Q: What does BEEF-vdW give for NiRu3 (P-6m2, hexagonal)?
A: The density of states within about 0.4 eV of the Fermi level is 1.058 states/eV per atom.

Q: What does LDA give for the (101) surface of α-TeO2 (P41212) (8.1 Å film)?
A: The computed band gap is 2.30 eV.
Experimentally, bulk TeO2 (P41212) has an optical gap of 3.5 eV.